Simulation summary

Task: estimate the BLYP result for the (100) surface plane of SrMnIrP2 (I-4m2) (thickness t = 7.9 Å) (remark: doubtful: it includes the strain energy of another functional's geometry).
Answer: E_surf 0.77 J m-2